Computed values

ordered Mg0.75Zn0.25Se (space group P4/mmm) | PBE+D3 (remark: doubtful) | hole effective mass (harmonic mean over directions) 0.455 m0
TiSi2O6 (space group C2), -3% biaxial strain in the (001) plane | DFT (PBE) | hole effective mass (harmonic mean over directions) 2.699 m0 | energy difference ΔE with respect to the unstrained lattice 6.074 meV atom⁻¹ | direction-averaged in-plane stress σ_ip (positive for tension) -1.973 GPa
PbSe2Zn (space group P3m1) | DFT (PBE) | hole effective mass (harmonic mean over directions) 0.484 m0
2H-AgGaO2, -1.2% isotropic strain within the (0001) plane | PBE+D3 | hole effective mass (harmonic mean over directions) 1.372 m0
Al2B3Sb5 (space group C2) | TPSS | hole effective mass (harmonic mean over directions) 0.182 m0
Ga3N4Sb (space group Cm) | r2SCAN+rVV10 | hole effective mass (harmonic mean over directions) 0.874 m0
MgZnTi2O6 (space group R3) | WC (remark: doubtful) | hole effective mass (harmonic mean over directions) 2.034 m0
Ca2N2Zn (space group I4/mmm), +0.8% isotropic strain within the (001) plane | DFT (PBE) | hole effective mass (harmonic mean over directions) 0.808 m0 | energy difference ΔE with respect to the unstrained lattice 0.799 meV atom⁻¹ | direction-averaged in-plane stress σ_ip (positive for tension) 1.234 GPa